Computed values

## dangling bond of O3≡Ge• type near the Ge(001)/GeO2 interface, 3.7 Å into the amorphous GeO2 from interface 2, total charge 0, reaction: Ge-H → bare Ge + H on a nearby anion
r2SCAN results
remark: one path at one site in one model; not checked against measurements
barrier for the forward reaction: 1.05 eV
reverse barrier: 0.05 eV
reaction energy: 1.00 eV

## InMe3 adsorbed on Si(100)-(2×1), with one Cl on each dimer atom, coverage 0.85 per nm², intact
CCSD(T)-corrected RPA+rSE//r2SCAN+rVV10 results
remark: not checked against measurements; at best metastable, as a reacted form is lower in r2SCAN+rVV10
binding energy to the surface (negative if bound): -0.40 eV

## elementary step MoF5* → MoF4* + F* on the Si termination of tetragonal MoSi2(112) at 7.3 nm⁻² H precoverage, 1.24 nm² cell
rev-vdW-DF2 results
remark: this method missed its lab check on clean surfaces' barriers; the layer rearranges into a higher form than its reference, and a lower one may exist; no saddle, as the path falls straight to the products; further bonds break past the saddle
highest energy on the proposed pathway, relative to the vapour-phase reactant: -2.25 eV

## ZrO2 in the tetragonal P42/nmc structure with Ga replacing 6.25% of the cations, charge-balanced by vacancies on 1.56% of the O sites, clamped to the polar phase's (111) plane at +1% biaxial strain, in its own lowest orientation, one quasi-random Zr30Ga2O63 cell
LDA results
remark: not checked against measurements
mean optical dielectric constant: 5.48

## oxidative addition step Ir(acac)(CO) (g) + NH3 (g) → IrH(acac)(NH2)(CO) (g), acac: acetylacetonate
r2SCAN-D4//ωB97X-D3(BJ) results
remark: the same calculation in ωB97M-V missed its lab check on transition metals' reaction enthalpies; a species has a lower, rearranged form
ΔH of reaction at 298 K: -144.0 kJ/mol

## oxygen interstitial in an asymmetric Σ27 CSL boundary of fcc copper, misorientation angle 35.4°, boundary planes (1 -4 1)/(-11 -4 5), site ranked 12 of 91 from the most stable by a learned potential, 1.23 solute atoms per nm²
PBEsol results
remark: not checked against measurements; the solute changed the boundary's structure
ΔE_seg (reference: solute at its most stable site in bulk Cu, negative = favourable): -1.00 eV

## gas-phase dissociative ionization e⁻ + MgMe(NH2) → MgMe⁺ + NH2 + 2 e⁻
CCSD(T)//ωB97X-D3(BJ) results
remark: not checked against measurements
0 K thermochemical threshold energy: 10.24 eV

## conversion of the ring species cyclo[CCCH2CH2CCCH2CH]* to cyclo[CCCH2CHCCCHCH2]* with release of H* onto Ir(211)
optB88-vdW//rev-vdW-DF2 results
remark: not checked against measurements
energy change of the surface reaction, each species adsorbed on its own: -0.14 eV

## Sr + Hg system (two neutral atoms in free space), lowest electronic state found, classical scattering by the repulsive part of the potential, by centre-of-mass energy
scalar-relativistic r2SCAN results
remark: not checked against measurements
momentum-transport cross section for collisions at 100 eV: 5.42 Å²
momentum-transport cross section for collisions at 300 eV: 3.46 Å²
momentum-transport cross section for collisions at 1000 eV: 1.99 Å²
momentum-transport cross section for collisions at 3000 eV: 1.09 Å²

## densified amorphous SiO2, one NH3 molecule, at one cell's lowest site, centred 2.37 Å from the nearest atom of the undisturbed glass, closest contact N to Si 2.05 Å
rev-vdW-DF2 on r2SCAN+rVV10 geometries results
remark: not checked against measurements; the glass is a bond-switching model
energy of solution from the gas phase (negative if energetically favourable): -0.50 eV

## gaseous Hf(OMe), name: methoxohafnium
ωB97M-V//ωB97X-D3(BJ) results
remark: not checked against measurements
adiabatic ionization energy (AIE): 6.11 eV

## amorphous InGaZnO_x (In/Ga/Zn molar ratio 1/4/1), O atom (bonded to 3 Ga; 2.84 Å from the defect) at an O vacancy (charge 0; the missing O was bonded to 1 In and 2 Ga; nearest metals Ga at 1.6 Å, Ga at 1.7 Å, In at 2.0 Å, Ga at 3.0 Å and Ga at 3.3 Å)
r2SCAN results
remark: not checked against measurements; a learned potential made the glass; with the core hole its sign may differ
ΔEB(O 1s, initial state) with respect to the pristine-film O average: 0.34 eV
change in the atom's initial-state O 1s binding energy on introducing the defect: -0.12 eV

## SiH adsorbed on Co/Si-terminated CoSi(100), 1.17 nm² cell
RPBE//rev-vdW-DF2 results
remark: not checked against measurements; at best metastable in rev-vdW-DF2
mean energy of formation per adsorbate from SiH4(g) and H2(g) at 11.1 per nm²: -0.21 eV

## bare Ru(0001), trimethylaluminium adsorbed on a full inhibitor layer of bis(dimethylamino)dimethylsilane (bound by SiMe2(NMe2)2 → SiC6H17N2* + ½ H2; 1.9 per nm²), less one molecule per cell,, 1.57 nm² cell
optB88-vdW//r2SCAN+rVV10 results
remark: not checked against measurements
adsorption energy of the intact molecule, negative when bound: -1.61 eV

## c-In2O3, aluminum incorporated on the indium sublattice (AlIn), in its lowest form at each charge
DD-r2SCAN results
remark: not checked against measurements
charge-state +1 relaxation volume, Fermi level pinned to the valence band edge: -9.2 Å³
relaxation volume ΔV_rel of the +1 charge state, Fermi energy at the conduction band edge: -3.5 Å³

## gas-phase dissociation SiH2Ph → SiH2 + Ph
CCSD(T)//ωB97X-D3(BJ) results
remark: not checked against measurements
energy required to break the bond at T = 0 K: 3.25 eV

## MnP-type ZrTe, r2SCAN structure, axes b < c < a
r2SCAN + SOC + Boltzmann transport with a constant mean free path results
remark: the same calculation in r2SCAN missed its lab check
Hall carrier concentration nH at 295 K (from the magnitude of the mean RH): 0.482 ×10²² cm⁻³
μH/λ at 295 K (mean free path λ in nm): 3.04 cm²/Vs

## bare (0001) β-Si3N4, surface Si atom (bonded to 3 N, and to C of the adsorbate; 0.3 Å below the adsorbate-free surface's top heavy atom; one of 2 alike) beside intact adsorbed aniline, coverage 0.67 per nm²
HSE06 ΔSCF on r2SCAN+rVV10 geometries results
remark: its lab check passed, but had no case like this; the surface is metastable, as it has a lower form
Si 2p3/2 BE (vs. E_vac of the adsorbate-free surface, one-point calibration to experiment): 106.94 eV
ΔBE(Si 2p3/2) vs. the substrate peak: 0.13 eV

## transformation of SiF3(NH2) plus H2O into NH3 plus SiF3(OH) under aqueous conditions, undissociated molecules at 1 mol/L in pure water, no explicit solvent
ωB97M-V/SMD//B3LYP-D4 results
remark: checked against only a few measurements
change in Gibbs energy on reaction at 25 °C: -31.1 kJ/mol
ΔrE (electronic): -23.5 kJ/mol

## MoO2Cl on Si-terminated Mo5Si3(110)
detailed balance with unit sticking on optB88-vdW//rev-vdW-DF2 results
remark: the same calculation in rev-vdW-DF2 missed its lab check on binding energies
log10 k_des (s⁻¹) at 200 °C: -22.6
log10 k_des (s⁻¹) at 300 °C: -15.3
log10 k_des (s⁻¹) at 400 °C: -10.2

## I41/amd TiO2 (anatase) as a freestanding (100) slab 8 cation layers thick, at +2% biaxial strain, bare
r2SCAN+rVV10 results
remark: not checked against measurements
surface formation energy (mean of both faces, relative to the equally strained crystal): 1.00 J/m^2
magnitude of the vacuum-level offset between the two faces: 0.00 eV

## vapor-phase conversion of TaF5 and Al(CH3)2Cl into TaClF4 and Al(CH3)2F by exchange of ligands
collision-limit rate theory on PBE0-D3(BJ)//ωB97X-D3(BJ) results
remark: not checked against measurements; no saddle was found, and the real rate may be far lower; the pair may be trapped as a complex
log10 k∞ at 100 °C (upper limit, k∞ in cm³ molecule⁻¹ s⁻¹): -10.3
log10 k∞ at 200 °C (upper limit, k∞ in cm³ molecule⁻¹ s⁻¹): -10.0
log10 k∞ at 300 °C (upper limit, k∞ in cm³ molecule⁻¹ s⁻¹): -9.9
log10 k∞ at 400 °C (upper limit, k∞ in cm³ molecule⁻¹ s⁻¹): -9.8

## anatase TiO2 co-doped with 1 In and 1 Ta on Ti sites per 8 formula units, lowest arrangement found, stress-free, space group P-42m, the ideal anatase cell's axes a ≤ b
PBEsol on r2SCAN+rVV10 geometries results
remark: not checked against measurements; its symmetry isn't settled
average Born effective charge of Ta along the a axis: 5.67 e
mean tantalum dynamical effective charge along the b axis: 5.67 e
average Born effective charge of Ta along the c axis: 6.76 e
average Born effective charge of O along the a axis: -3.06 e
mean oxygen dynamical effective charge along the b axis: -3.06 e
average Born effective charge of O along the c axis: -2.68 e

## gallium nitride (GaN) (P6_3mc, hexagonal), wurtzite structure, under a constant hydrostatic pressure of 8 GPa, in tension along [0001], other stresses relaxed, stress and strain counted from the hydrostatic state
r2SCAN results
deformation enthalpy at 15% elongation: 259.6 meV per atom
deformation enthalpy at 15.8% elongation: 284.6 meV per atom
deformation enthalpy at 17.5% elongation: 332.9 meV per atom
deformation enthalpy at 20% elongation: 400.7 meV per atom